DFT results

formula  symmetry  method  magnetic moment [μB/atom]
orthorhombic ZnTeO₃  Pnma, no. 62  r²SCANh  0.0